DFT results

CuAu(101) on BaO(001) (rock salt structure) by r²SCAN+rVV10 => interfacial distance 2.64 Å